crystal  space group  method  result
Sr4PBiO  I4mm  MACE-MPA-0+D3(BJ) (machine-learned potential)  G_VRH 25.37 GPa; polycrystalline Young's modulus (Hill) 63.74 GPa; C11 78.20 GPa; C12 34.39 GPa; C13 21.30 GPa; C33 82.55 GPa
rock-salt SrSe  Fm-3m  LDA  G_VRH 31.43 GPa; polycrystalline Young's modulus (Hill) 77.98 GPa; C11 119.9 GPa; C12 15.16 GPa; C44 22.05 GPa; Poisson's ratio (Voigt–Reuss–Hill average) 0.240
rhombohedral calcium gold nitride Ca₂AuN  R3m  PET-MAD-S 1.6 (machine-learned potential)  G_VRH 31.63 GPa; polycrystalline Young's modulus (Hill) 81.03 GPa; C11 102.8 GPa; C12 38.33 GPa; C13 40.34 GPa; C33 112.0 GPa
orthorhombic TaW₃Mo₂ intermetallic  Cmm2  PET-MAD-S 1.6 (machine-learned potential)  G_VRH 102.9 GPa; polycrystalline Young's modulus (Hill) 263.3 GPa; Poisson's ratio (Voigt–Reuss–Hill average) 0.280; aggregate compressional wave velocity V_P 4.614 km/s; polycrystalline shear wave velocity 2.551 km/s; Θ_D (elastic) 334.6 K
trigonal CsPbO₆I  P312  SevenNet-0 (machine-learned potential)  G_VRH 14.73 GPa; polycrystalline Young's modulus (Hill) 37.84 GPa; C11 90.07 GPa; C12 47.28 GPa; C13 7.34 GPa; C33 26.35 GPa
Ti3Rh2CoAl3  P-62m  MACE-MPA-0 (machine-learned potential)  G_VRH 61.85 GPa; polycrystalline Young's modulus (Hill) 164.3 GPa; C11 253.5 GPa; C12 138.7 GPa; C13 119.5 GPa; C33 195.3 GPa
KNaMg2Ge4O10F2  C2/m  SevenNet-l3i5 (machine-learned potential)  G_VRH 22.00 GPa; polycrystalline Young's modulus (Hill) 56.26 GPa; Poisson's ratio (Voigt–Reuss–Hill average) 0.279; aggregate compressional wave velocity V_P 4.515 km/s; polycrystalline shear wave velocity 2.502 km/s; Θ_D (elastic) 343.0 K
tetragonal SrMg₅N₂Sb₂  I4/mmm  PET-OMAD-S (machine-learned potential)  G_VRH 55.01 GPa; polycrystalline Young's modulus (Hill) 131.9 GPa; highest zone-center phonon frequency of the computed cell 480.4 cm-1; Poisson's ratio (Voigt–Reuss–Hill average) 0.199; aggregate compressional wave velocity V_P 5.763 km/s; polycrystalline shear wave velocity 3.532 km/s
cubic Sn₆SiO₈  F4̄3m  LDA  G_VRH 20.88 GPa; polycrystalline Young's modulus (Hill) 54.98 GPa; C11 66.54 GPa; C12 41.54 GPa; C44 29.46 GPa
tetragonal AgAl₃As₂Te₂  P4̄m2  PBEsol+D3(BJ)  G_VRH 23.32 GPa; polycrystalline Young's modulus (Hill) 62.52 GPa; C11 106.1 GPa; C12 33.99 GPa; C13 54.18 GPa
orthorhombic GaAlPSb  Pmm2  PBEsol  G_VRH 37.23 GPa; polycrystalline Young's modulus (Hill) 94.05 GPa; Poisson's ratio (Voigt–Reuss–Hill average) 0.263; Vickers hardness (empirical model) 5.621 GPa; aggregate compressional wave velocity V_P 5.216 km/s
triclinic calcium gold fluoride CaAuF₅  P1̄  SevenNet-l3i5 (machine-learned potential)  G_VRH 11.29 GPa; polycrystalline Young's modulus (Hill) 27.97 GPa; Poisson's ratio (Voigt–Reuss–Hill average) 0.239; aggregate compressional wave velocity V_P 2.765 km/s; polycrystalline shear wave velocity 1.619 km/s; Θ_D (elastic) 202.8 K
monoclinic barium strontium scandium sulfide BaSrSc₂S₆  Cm  MACE-MPA-0+D3(BJ) (machine-learned potential)  G_VRH 21.83 GPa; polycrystalline Young's modulus (Hill) 56.24 GPa; Poisson's ratio (Voigt–Reuss–Hill average) 0.288; aggregate compressional wave velocity V_P 4.624 km/s; polycrystalline shear wave velocity 2.522 km/s; Θ_D (elastic) 288.2 K
hexagonal zirconium molybdenum selenide ZrMoSe₄  P6̄m2  LDA  G_VRH 20.27 GPa; polycrystalline Young's modulus (Hill) 53.25 GPa; C11 133.2 GPa; C12 59.80 GPa; C13 13.90 GPa; C33 52.71 GPa
LiAgMgSiSe3Te  P1  PBEsol  G_VRH 14.15 GPa; polycrystalline Young's modulus (Hill) 38.12 GPa; Poisson's ratio (Voigt–Reuss–Hill average) 0.347; aggregate compressional wave velocity V_P 3.712 km/s; polycrystalline shear wave velocity 1.795 km/s
LiScNiSi  F-43m  PET-OMat-S (machine-learned potential)  G_VRH 75.87 GPa; polycrystalline Young's modulus (Hill) 186.6 GPa; C11 198.3 GPa; C12 73.54 GPa; C44 86.48 GPa; Poisson's ratio (Voigt–Reuss–Hill average) 0.230
rhombohedral aluminum scandium oxide Al₃ScO₆  R3̄  PBEsol  G_VRH 83.24 GPa; polycrystalline Young's modulus (Hill) 220.2 GPa; C11 315.1 GPa; C12 153.8 GPa; C13 158.5 GPa
PdAg2Sn4  R-3m  SevenNet-0 (machine-learned potential)  G_VRH 8.85 GPa; polycrystalline Young's modulus (Hill) 25.35 GPa; C11 67.49 GPa; C12 57.06 GPa; C13 56.73 GPa; C33 79.38 GPa
orthorhombic cadmium mercury zinc sulfide CdHg₂Zn₂S₅  Imm2  PET-OMAD-S (machine-learned potential)  G_VRH 21.31 GPa; polycrystalline Young's modulus (Hill) 57.65 GPa; Poisson's ratio (Voigt–Reuss–Hill average) 0.353; aggregate compressional wave velocity V_P 3.978 km/s; polycrystalline shear wave velocity 1.898 km/s; Θ_D (elastic) 224.8 K
trigonal TiHf₂S₄Se₂  P3̄m1  r2SCAN+rVV10  G_VRH 26.46 GPa; polycrystalline Young's modulus (Hill) 64.39 GPa; C11 140.1 GPa; C12 28.57 GPa; C13 9.07 GPa
cubic strontium gold arsenide Sr₂AuAs  Fm3̄m  PET-OMAD-S (machine-learned potential)  G_VRH 27.57 GPa; polycrystalline Young's modulus (Hill) 68.76 GPa; C11 97.92 GPa; C12 18.99 GPa; C44 21.61 GPa; Poisson's ratio (Voigt–Reuss–Hill average) 0.247
Ag2HgSe4  I41/a  PBEsol  G_VRH 6.31 GPa; polycrystalline Young's modulus (Hill) 18.08 GPa; C11 60.96 GPa; C12 56.24 GPa; C13 30.41 GPa; C33 56.47 GPa
tetragonal Li₂CaOSe  P4/mmm  SevenNet-l3i5 (machine-learned potential)  G_VRH 36.40 GPa; polycrystalline Young's modulus (Hill) 90.93 GPa; C11 99.46 GPa; C12 51.50 GPa; C13 30.13 GPa; C33 121.3 GPa
orthorhombic Pt₅Ag₃ intermetallic  Cmmm  EAM (force field)  G_VRH 59.74 GPa; polycrystalline Young's modulus (Hill) 164.6 GPa; Poisson's ratio (Voigt–Reuss–Hill average) 0.378; aggregate compressional wave velocity V_P 4.134 km/s; polycrystalline shear wave velocity 1.833 km/s; Θ_D (elastic) 248.8 K
Cs2Pb2Br3Cl3  Cm  PET-OMat-S (machine-learned potential)  G_VRH 6.64 GPa; polycrystalline Young's modulus (Hill) 17.40 GPa; highest zone-center phonon frequency of the computed cell 176.1 cm-1; alloy formation enthalpy from the Cmcm parent compounds CsPbBr₃ and CsPbCl₃ 2.826 meV/atom; Poisson's ratio (Voigt–Reuss–Hill average) 0.310; aggregate compressional wave velocity V_P 2.325 km/s
cubic copper zinc germanide CuZnGe  F4̄3m  SevenNet-l3i5 (machine-learned potential)  G_VRH 14.08 GPa; polycrystalline Young's modulus (Hill) 40.01 GPa; C11 94.49 GPa; C12 79.92 GPa; C44 21.83 GPa; Poisson's ratio (Voigt–Reuss–Hill average) 0.421
Li7O2Cl3  I4/mmm  PBEsol  G_VRH 32.92 GPa; polycrystalline Young's modulus (Hill) 80.60 GPa; C11 92.24 GPa; C12 25.11 GPa; C13 29.62 GPa
monoclinic Ge₄Se₃S  Cm  PET-OMat-S (machine-learned potential)  G_VRH 5.82 GPa; polycrystalline Young's modulus (Hill) 14.98 GPa; Poisson's ratio (Voigt–Reuss–Hill average) 0.287; aggregate compressional wave velocity V_P 2.223 km/s; polycrystalline shear wave velocity 1.214 km/s; Θ_D (elastic) 130.6 K
orthorhombic AgHg₂InTe₂Se₂  Fmm2  PBEsol  G_VRH 13.82 GPa; polycrystalline Young's modulus (Hill) 37.76 GPa; highest zone-center phonon frequency of the computed cell 187.1 cm-1; alloy formation enthalpy from the I4̄2m parent compounds AgHg₂InSe₄ and AgHg₂InTe₄ 11.57 meV/atom; Poisson's ratio (Voigt–Reuss–Hill average) 0.366; aggregate compressional wave velocity V_P 3.065 km/s
tetragonal Pd₃Ga₂ intermetallic  I4/mmm  PET-OMat-S (machine-learned potential)  G_VRH 21.71 GPa; polycrystalline Young's modulus (Hill) 61.83 GPa; C11 142.6 GPa; C12 140.0 GPa; C13 116.2 GPa; C33 189.2 GPa
triclinic magnesium cadmium zinc sulfide MgCdZnS₃  P1  MACE-MPA-0+D3(BJ) (machine-learned potential)  G_VRH 20.56 GPa; polycrystalline Young's modulus (Hill) 55.89 GPa; Poisson's ratio (Voigt–Reuss–Hill average) 0.359; aggregate compressional wave velocity V_P 5.012 km/s; polycrystalline shear wave velocity 2.351 km/s; Θ_D (elastic) 280.4 K
tetragonal yttrium zirconium lead antimonide Y₄Zr₄PbSb₃  I4mm  PET-MAD-S 1.6 (machine-learned potential)  G_VRH 34.57 GPa; polycrystalline Young's modulus (Hill) 88.78 GPa; highest zone-center phonon frequency of the computed cell 214.7 cm-1; alloy formation enthalpy from the P4/nmm parent compounds YZrPb and YZrSb 5.298 meV/atom; Poisson's ratio (Voigt–Reuss–Hill average) 0.284; aggregate compressional wave velocity V_P 4.080 km/s